DFT results

[r²SCAN+U+rVV10] CsTlMoCl6 [P312]: mean Mo spin magnetic moment including the spin polarization it induces = 2 Bohr magnetons
[r2SCAN] V2W [P-3m1, #164]: mean V spin magnetic moment including the spin polarization it induces = 0.22 Bohr magnetons
[r²SCAN+U] MnO(SO4) [C2/c]: mean Mn spin magnetic moment including the spin polarization it induces = 3 Bohr magnetons
[r2SCAN] BiRhSbO6 [P-31c]: mean Rh spin magnetic moment including the spin polarization it induces = 0.92 Bohr magnetons
[r2SCAN] Sr5Co2N4 [P4/ncc]: mean Co spin magnetic moment including the spin polarization it induces = 2 Bohr magnetons
[r²SCAN+U] EuBr2·6H2O [P321, #150]: mean Eu spin magnetic moment including the spin polarization it induces = 7 Bohr magnetons
[r²SCAN+U+rVV10] In2CrCl2F2 [P-1, #2]: mean Cr spin magnetic moment including the spin polarization it induces = 4 Bohr magnetons
[r2SCAN] MnAlGe [Cm, #8]: mean Mn spin magnetic moment including the spin polarization it induces = 2.43 Bohr magnetons
[r²SCAN+rVV10] VPS4 [P-1, #2]: mean V spin magnetic moment including the spin polarization it induces = 2 Bohr magnetons
[r2SCAN] LaZnIn [P63/mmc, #194]: mean La spin magnetic moment including the spin polarization it induces = 0.11 Bohr magnetons
[r²SCAN+U] CaCrO(PO4) [C2/c]: mean Cr spin magnetic moment including the spin polarization it induces = 3 Bohr magnetons
[r²SCAN+rVV10] K2RuCl6 [C2/m, #12]: mean Ru spin magnetic moment including the spin polarization it induces = 2 Bohr magnetons
[r2SCAN] BaMnRuO6 [P312]: mean Mn spin magnetic moment including the spin polarization it induces = 2.75 Bohr magnetons, mean Ru spin magnetic moment including the spin polarization it induces = 1.75 Bohr magnetons
[r2SCAN] TiCoIrGa [F-43m, #216]: mean Co spin magnetic moment including the spin polarization it induces = 1.17 Bohr magnetons
[r²SCAN+U] CaLaCrTiO6 [Pc]: mean Cr spin magnetic moment including the spin polarization it induces = 3 Bohr magnetons
[r²SCAN+U+rVV10] CrICl2 [C2/m, #12]: mean Cr spin magnetic moment including the spin polarization it induces = 3 Bohr magnetons
[r²SCAN+U+rVV10] Cs2VBr5Cl [Fmm2, #42]: mean V spin magnetic moment including the spin polarization it induces = 1 Bohr magnetons
[r²SCAN+U] Ba3MnNb2O9 [P-3m1, #164]: mean Mn spin magnetic moment including the spin polarization it induces = 5 Bohr magnetons
[r2SCAN] GdAlO3 perovskite: mean Gd spin magnetic moment including the spin polarization it induces = 7 Bohr magnetons
[r2SCAN] Sr3HfRuO7 [I4mm, #107]: mean Ru spin magnetic moment including the spin polarization it induces = 2.06 Bohr magnetons
[r2SCAN] Ca2RhSnO6 [P21/c, #14]: mean Rh spin magnetic moment including the spin polarization it induces = 1 Bohr magnetons
[r2SCAN] La2ScCrSe6 [P21/c]: mean Cr spin magnetic moment including the spin polarization it induces = 3 Bohr magnetons
[r²SCAN+U] Sr3CuSb2O9 [C2/m, #12]: mean Cu spin magnetic moment including the spin polarization it induces = 1 Bohr magnetons
[r2SCAN] Mo3Cr3Si2 [R32, #155]: mean Cr spin magnetic moment including the spin polarization it induces = 0.60 Bohr magnetons
[r²SCAN+U] olivine LiCoPO4: mean Co spin magnetic moment including the spin polarization it induces = 3 Bohr magnetons
[r²SCAN+U] MgIn2VO6 [P1, #1]: mean V spin magnetic moment including the spin polarization it induces = 1 Bohr magnetons
[r2SCAN] VCoP [Pnma] (remark: With all its spins parallel, the crystal lies 33 meV per spin above this order in r2SCAN, which is far less than in the model. So its spins don't follow the model, and none of these values can be relied on): mean V spin magnetic moment including the spin polarization it induces = 1.53 Bohr magnetons
[r2SCAN] ordered YMg0.5Zn0.5 [P4/mmm, #123]: mean Y spin magnetic moment including the spin polarization it induces = 0.17 Bohr magnetons
[r2SCAN] Cs3MnH5 [I4/mcm, #140]: mean Mn spin magnetic moment including the spin polarization it induces = 5 Bohr magnetons
[r2SCAN] Ba5Ru2O9Cl2 [P63/mmc, #194]: mean Ru spin magnetic moment including the spin polarization it induces = 2.9 Bohr magnetons
[r²SCAN+U] CoFeTa4O12 [Cmmm]: mean Co spin magnetic moment including the spin polarization it induces = 3 Bohr magnetons, mean Fe spin magnetic moment including the spin polarization it induces = 4 Bohr magnetons
[r²SCAN+U+rVV10] Cs2NaMoBr6 [Fm-3m]: mean Mo spin magnetic moment including the spin polarization it induces = 3 Bohr magnetons